First-principles data

pristine MgO (100) facet, surface Mg atom (bonded to 5 O, and to O of the adsorbate; 0.1 Å above the adsorbate-free surface's top heavy atom; one of 2 alike) beside intact adsorbed CO2, coverage 0.71 × 10¹⁴ cm⁻² by PBEsol ΔSCF on r²SCAN+rVV10 geometries (remark: its calibration, in a metal, may not carry over) => binding energy E<sub>b</sub> of the magnesium 2p3/2 level with respect to the vacuum level of the surface without adsorbates (calibrated to one measured line) 53.80 eV